niobium molybdenum rhenium sulfide (NbMo₂ReS₈) [Pm], sheet, 1-layer slab | PBE+D3(BJ) | ΔH_f -0.9 eV atom⁻¹
Rh-Co compound RhCo [P6̄m2] | WC | net magnetization 1.2 Bohr magnetons per atom
Ge₂Bi₂SeSTe₃ [Cm] | SevenNet-0 (machine-learned potential) | highest Γ-point phonon frequency of the simulation cell 237.7 cm⁻¹
CuO (cupric oxide), (101) film, about 10 Å thick, with selenium in place of the outermost oxygen | PBEsol | density of states N(E) averaged over approximately E_F ± 0.2 eV 0.497 states/eV per atom
TaWMoAsP₂ [Cm] | LDA | crystallographic density D_x 11.02 g/cm^3 | mean nearest-neighbor separation 2.471 Å | lattice parameter along the a axis 6.505 Å | length of lattice vector b 6.507 Å | lattice parameter c 8.663 Å | conventional unit cell angle β 100.8 degrees
Ga₃AlN₃P(010) [Cm], 8.3 Å thick film | HSE06 | CBM depth below vacuum 3.4 eV
SnGeSe₂ [Pmc2₁], sheet, 2 ML | rev-vdW-DF2 (remark: doubtful) | ionization energy 4.9 eV
InTaO₄ (indium tantalate) [Cmcm] | AM05 (remark: doubtful: it includes the strain energy of another functional's geometry) | ΔH_f -2.2 eV atom⁻¹
ε-Ag₃Sn(100) [Pmmn], 4.8 Å thick film | CHGNet 0.3.0 (machine-learned potential) | surface energy 0.3 J/m^2
Zr (zirconium), (11-20) film, ~8 Å thick | WC | workfunction 2.5 eV
AuAsTe₂(112̄0) [P3m1], 9.4 Å thick film | LDA | workfunction 4.7 eV
o-hafnium oxide(100) [Pca2₁], 10.5 Å thick film | HSE06@PBE | ionization energy 5.1 eV
NiAl (nickel monoaluminide) [P2₁3], (001) surface plane, 6.9 Å thick film | PET-OMat-S (machine-learned potential) | surface energy 1.8 J/m^2
Mg-Sn compound Mg₃Sn [P6₃/mmc], (0001) surface plane, 12.8 Å thick film | MACE-MPA-0 (machine-learned potential) | surface energy 0.5 J/m^2
iridium zinc aluminum boride (Ir₄ZnAlB₄) [C2/m], (110) surface plane, 8.5 Å thick film | PBE (remark: doubtful: it includes the strain energy of another functional's geometry) | surface energy 2.5 J/m^2
Mg-Li-Bi compound MgLiBi [F4̄3m] | PET-OMat-S (machine-learned potential) | cell volume per atom 23 Å³ per atom